Co-Ni-Al compound CoNi₂Al₃ [Cmmm, no. 65], (1 0 0) slab, 6.1 Å slab / GGA-PBEsol / mean nearest-neighbor separation 2.421 Å / z_max − z_min of the slab's atomic positions 4.287 Å / shortest nearest-neighbor distance 2.367 Å